[DFT-r2SCAN] RbAuZn (P-3m1, No. 164): density = 6.15 g/cm³, energy above competing phases = 30 meV/atom, cohesive energy = 2.11 eV/atom, states at Fermi level = 0.27 per eV per atom
[DFT-r2SCAN] Ti2Nb3W5Si8N22 (P-6m2): density = 7.30 g/cm³, energy above competing phases = 34 meV/atom, cohesive energy = 6.44 eV/atom, states at Fermi level = 0.10 per eV per atom
[DFT-r2SCAN] LiRh3Ge6 (P-3m1, No. 164): density = 7.87 g/cm³, energy above competing phases = 79 meV/atom, cohesive energy = 4.43 eV/atom, states at Fermi level = 0.27 per eV per atom
[vdW-DF-cx] InTa2Nb6S24 (C2/m, No. 12): density = 5.00 g/cm³, energy above competing phases = 78 meV/atom, states at Fermi level = 0.30 per eV per atom
[DFT-r2SCAN] Cs8HgIn10 (P4/nnc, No. 126): density = 4.39 g/cm³, energy above competing phases = 48 meV/atom, cohesive energy = 1.82 eV/atom
[r2SCAN+rVV10] Ba3La2Ge2Se4 (R3m, No. 160): density = 5.66 g/cm³, energy above competing phases = 66 meV/atom, cohesive energy = 4.98 eV/atom, states at Fermi level = 0.30 per eV per atom
[DFT-r2SCAN] CaYB3O7 (Cmm2, No. 35): density = 4.07 g/cm³, energy above competing phases = 32 meV/atom, cohesive energy = 6.81 eV/atom
[DFT-r2SCAN] WTe7O24 (R-3, No. 148): density = 6.51 g/cm³, energy above competing phases = 6 meV/atom, cohesive energy = 3.97 eV/atom
[DFT-r2SCAN] Zr2Se2S (Fddd, No. 70): density = 5.56 g/cm³, energy above competing phases = 22 meV/atom, cohesive energy = 5.55 eV/atom, states at Fermi level = 0.51 per eV per atom
[r2SCAN+rVV10] YOI (P4/nmm): density = 5.44 g/cm³, energy above competing phases = -121 meV/atom, cohesive energy = 5.93 eV/atom
[r2SCAN+rVV10] Ba3NTe (Pm-3m, No. 221): density = 5.69 g/cm³, energy above competing phases = 128 meV/atom, cohesive energy = 3.91 eV/atom, states at Fermi level = 0.47 per eV per atom
[DFT-r2SCAN] silicon phosphide (P63/mmc, No. 194): density = 2.28 g/cm³, energy above competing phases = -54 meV/atom, cohesive energy = 4.21 eV/atom [experiment: SiP (Cmc21): density 2.4 g/cm³ (powder)]
[DFT-r2SCAN] KBa11Ru3OsH24O3F (Pm, No. 6): density = 5.53 g/cm³, energy above competing phases = 39 meV/atom
[DFT-r2SCAN] Ta3Zn2InC (Fd-3m, No. 227): density = 12.62 g/cm³, energy above competing phases = 69 meV/atom, cohesive energy = 5.56 eV/atom, states at Fermi level = 0.32 per eV per atom
[DFT-r2SCAN] Co3PtGa5 (R3m, No. 160): density = 9.86 g/cm³, energy above competing phases = 44 meV/atom, cohesive energy = 4.08 eV/atom, states at Fermi level = 0.31 per eV per atom
[r2SCAN+rVV10] La2BiO2 (Cmce, No. 64): density = 7.33 g/cm³, energy above competing phases = -108 meV/atom, cohesive energy = 6.29 eV/atom